Simulation summary

1. HgBaKSb (F-43m): N12-SX photon energy at which the absorption coefficient reaches 10 μm⁻¹ 1.558 eV, reflectivity at 589 nm 43.07 %, refractive index n (λ = 589 nm) 4.090, refractive index n (λ = 193 nm) 1.689, imaginary part of the refractive index at 193 nm 1.924
2. YAlCO (P63mc): hybrid DFT (HSE06) photon energy at which the absorption coefficient reaches 10 μm⁻¹ 3.409 eV, reflectivity at 589 nm 20.72 %, refractive index n (λ = 589 nm) 2.671, imaginary part of the refractive index at 589 nm 0.000, refractive index n (λ = 193 nm) 2.397, imaginary part of the refractive index at 193 nm 1.208
3. Bi2CN2O2 (P-3m1): GW (G0W0@r2SCAN) photon energy at which the absorption coefficient reaches 10 μm⁻¹ 3.338 eV, reflectivity at 589 nm 19.01 %, refractive index n (λ = 589 nm) 2.546, imaginary part of the refractive index at 589 nm 0.000, refractive index n (λ = 193 nm) 2.526, imaginary part of the refractive index at 193 nm 2.116
4. B3 zinc oxide, +2.25% shear deformation between [110] and [001]: hybrid DFT (HSE06) photon energy at which the absorption coefficient reaches 10 μm⁻¹ 2.565 eV, reflectivity at 589 nm 14.99 %, refractive index n (λ = 589 nm) 2.264, imaginary part of the refractive index at 589 nm 0.001, refractive index n (λ = 193 nm) 1.921, imaginary part of the refractive index at 193 nm 0.414 [experiment: unstrained ZnO (zincite, P63mc): refractive index = 2.013 (at 589 nm)]
5. MnSe (P-3m1), +2% biaxial strain in the (0001) plane, other dimensions held: rev-vdW-DF2 photon energy at which the absorption coefficient reaches 10 μm⁻¹ 1.451 eV, reflectivity at 589 nm 32.71 %, refractive index n (λ = 589 nm) 3.302, imaginary part of the refractive index at 589 nm 1.059, refractive index n (λ = 193 nm) 1.688, imaginary part of the refractive index at 193 nm 1.413 [experiment: unstrained MnSe (Fm-3m): refractive index = 3.12 (at 589 nm)]
6. SnZnAg2STe3 (Cm), (001) biaxial strain, ε = -2%: DFT (r2SCAN) (remark: doubtful: so small a gap may close between the k-points) photon energy at which the absorption coefficient reaches 10 μm⁻¹ 1.766 eV, reflectivity at 589 nm 28.71 %, refractive index n (λ = 589 nm) 3.119, imaginary part of the refractive index at 589 nm 0.731, refractive index n (λ = 193 nm) 1.701, imaginary part of the refractive index at 193 nm 2.119
7. NbHf2AlO8 (I-4m2), (001) biaxial strain, ε = -1.6%: DFT (PBEsol) photon energy at which the absorption coefficient reaches 10 μm⁻¹ 4.088 eV, reflectivity at 589 nm 14.33 %, refractive index n (λ = 589 nm) 2.218, imaginary part of the refractive index at 589 nm 0.000, refractive index n (λ = 193 nm) 2.535, imaginary part of the refractive index at 193 nm 1.025
8. Ca2HgO2I2 (C2/m): DFT (PBEsol) photon energy at which the absorption coefficient reaches 10 μm⁻¹ 3.348 eV, reflectivity at 589 nm 18.86 %, refractive index n (λ = 589 nm) 2.536, imaginary part of the refractive index at 589 nm 0.000, refractive index n (λ = 193 nm) 1.763, imaginary part of the refractive index at 193 nm 2.184
9. SrCaP4O8 (Cm): HSE06+D3(BJ) photon energy at which the absorption coefficient reaches 10 μm⁻¹ 4.858 eV, reflectivity at 589 nm 9.165 %, refractive index n (λ = 589 nm) 1.868, imaginary part of the refractive index at 589 nm 0.000, refractive index n (λ = 193 nm) 1.901, imaginary part of the refractive index at 193 nm 0.490
10. Mg2Cd2S3Se (Pmm2): hybrid DFT (HSE06) photon energy at which the absorption coefficient reaches 10 μm⁻¹ 4.268 eV, reflectivity at 589 nm 14.04 %, refractive index n (λ = 589 nm) 2.198, imaginary part of the refractive index at 589 nm 0.000, refractive index n (λ = 193 nm) 2.623, imaginary part of the refractive index at 193 nm 1.207
11. RaO (P63/mmc): hybrid DFT (HSE06) photon energy at which the absorption coefficient reaches 10 μm⁻¹ 4.394 eV, reflectivity at 589 nm 12.33 %, refractive index n (λ = 589 nm) 2.082, imaginary part of the refractive index at 589 nm 0.000, refractive index n (λ = 193 nm) 2.387, imaginary part of the refractive index at 193 nm 0.760
12. ordered Mg0.5Cd0.5Te (Amm2), +1% uniaxial deformation along [010]: DFT (PBEsol) photon energy at which the absorption coefficient reaches 10 μm⁻¹ 2.458 eV, reflectivity at 589 nm 27.36 %, refractive index n (λ = 589 nm) 3.180, imaginary part of the refractive index at 589 nm 0.198, refractive index n (λ = 193 nm) 1.136, imaginary part of the refractive index at 193 nm 2.425
13. SnAg2BaSe3Te (P1), (001) biaxial strain, ε = -2%: DFT (PBEsol) photon energy at which the absorption coefficient reaches 10 μm⁻¹ 1.563 eV, reflectivity at 589 nm 38.65 %, refractive index n (λ = 589 nm) 3.939, imaginary part of the refractive index at 589 nm 1.136, refractive index n (λ = 193 nm) 1.439, imaginary part of the refractive index at 193 nm 2.013
14. O3-ScNaO2 (R-3m), +2.25% shear deformation between [0001] and [1-100]: DFT (r2SCAN) photon energy at which the absorption coefficient reaches 10 μm⁻¹ 5.241 eV, reflectivity at 589 nm 10.44 %, refractive index n (λ = 589 nm) 1.955, imaginary part of the refractive index at 589 nm 0.000, refractive index n (λ = 193 nm) 2.090, imaginary part of the refractive index at 193 nm 0.609
15. Zn2AlBiO6 (R3): hybrid DFT (HSE06) photon energy at which the absorption coefficient reaches 10 μm⁻¹ 3.095 eV, reflectivity at 589 nm 17.31 %, refractive index n (λ = 589 nm) 2.425, imaginary part of the refractive index at 589 nm 0.005, refractive index n (λ = 193 nm) 2.101, imaginary part of the refractive index at 193 nm 0.356
16. AlIn2P2As (P3m1): hybrid DFT (HSE06) photon energy at which the absorption coefficient reaches 10 μm⁻¹ 2.756 eV, reflectivity at 589 nm 28.97 %, refractive index n (λ = 589 nm) 3.326, imaginary part of the refractive index at 589 nm 0.131, refractive index n (λ = 193 nm) 1.693, imaginary part of the refractive index at 193 nm 2.737